DFT results

[HSE06 ΔSCF on r2SCAN geometries] amorphous InGaZnO4 with a low mass density of 4.75 g cm⁻³, In atom (neighbours O at 2.12, 2.15, 2.17, 2.25 and 2.43 Å; H at 1.91 Å; nearest metal Zn at 3.01 Å; 1.91 Å from the defect) at an O vacancy holding two H (charge 0; as two H on metals; the missing O was bonded to 2 In and 1 Ga; nearest metals Ga at 1.7 Å, In at 2.0 Å, In at 2.4 Å, Ga at 3.3 Å and Zn at 3.8 Å) (remark: not checked against measurements; a learned potential made the glass): In 3d core-level binding energy shift relative to the In average in the defect-free film = -0.16 eV